Formula, Symmetry, Functional, Remark, Result
Hf3Ti2Ir3Cu, "P63/mcm, No. 193", r2SCAN, -, magnetic moment per atom 0.00 μB per atom
Cu4CrBr7, "F-43m, No. 216", r²SCAN+U, -, crystal density 4.36 g/cm³; energy above the lowest-energy combination of other phases 70 meV atom⁻¹; total density of states (TDOS) at EF 0.31 per eV per atom
Li2AuF6, "P42/mnm, No. 136", r2SCAN, the magnetic order is undecided, maximum magnetic moment on an individual atom 0.43 μB; Js 0.11 T; E(lowest non-FM order) − E(FM) 0.0 meV per magnetic atom
Gd2Rh6B, "P4/mmm, No. 123", r2SCAN, -, maximum magnetic moment on an individual atom 7.01 μB; Js 1.18 T; absolute value of the spin polarization at EF 8 %; E(lowest non-FM order) − E(FM) 1 meV per magnetic atom